Calculated properties

BaCu5AgP2 (P4/mmm) / r²SCAN / interband contribution to ε2 at 0.5 eV: 6.8 / interband contribution to ε2 at 0.75 eV: 11 / interband contribution to ε2 at 1 eV: 16 / interband contribution to ε2 at 1.25 eV: 16 / interband contribution to ε2 at 1.5 eV: 11 / interband contribution to ε2 at 2 eV: 15
layered perovskite RbLaTa2O7 / r²SCAN / first-order pressure coefficient of the electronic gap: 10.1 meV/GPa / computed band gap volume deformation potential: -0.83 eV / bulk modulus: 81.7 GPa
CuPu3S6 (Cmc2_1) / r²SCAN / per-atom electron population of the occupied Cu(3d) states: 9.6 / DOS-weighted average of E − EF over occupied Cu 3d states: -2.14 eV / per-atom electron population of the occupied Pu(6d) states: 2.2 / per-atom electron population of the occupied Pu(5f) states: 5.1 / DOS-weighted average of E − EF over occupied Pu 5f states: -1.56 eV / per-atom electron population of the occupied S(3p) states: 4.5
MnTi(SO4)3 (R3c) / r2SCAN+U / per-atom electron population of the occupied O(2p) states: 4.9 / centroid of the occupied O 2p PDOS (E_VBM = 0): -4.04 eV
Sr2Mg12Pt7 (P-6) / r²SCAN / average Sr Bader charge: 1.39 e / average Mg Bader charge: 1.52 e / average Pt Bader charge: -3.01 e
Ba3Fe2ZrO8 (P-3m1) / r2SCAN+U / per-atom electron population of the occupied O(2p) states: 5.2 / centroid of the occupied O 2p PDOS (E_VBM = 0): -2.02 eV
KLa2CuSe4 (Cmcm) / r2SCAN+rVV10 shifted to the HSE06 gap / refractive index na at 589 nm: 2.69 / RI at 589 nm (along b): 2.61 / refractive index at 589 nm for light polarized along c: 2.76
Ca2LaAg9 (R-3m) / r²SCAN / visible light transmittance of a 10 nm film: 47 % / hyperbolic bandwidth: 0.00 eV / mean interband ε″ (800–2500 nm): 47
Sc3Co2Ge3 (Cmcm) / r²SCAN / net magnetic moment μ: 0.0 μ_B/atom
Ca5MnBr12 (C2/m) / r2SCAN+U+rVV10 / effective hole mass in the layer plane: 26 m0 / hole density-of-states effective mass: 12 m0 / effective density of states for holes at room temperature: 1e+21 cm^-3 / energy separation to the next valence band of the same spin: 0.00 eV / energy separation between the spin-up and spin-down valence-band maxima: 0.23 eV
RbLiUCl5 (C2/c) / r2SCAN+U / net magnetic moment μ: 0.4 μ_B/atom
SrY5 (Amm2) / r²SCAN / average Bader volume of Sr: 24.9 Å³ / average Bader volume of Y: 38.3 Å³